r2SCAN+U ΔSCF, scaled to measurement gives K4CaC3N6 (Im-3m, no. 229) an estimated lowest Eu²⁺ 4f→5d absorption energy of 2.83 eV.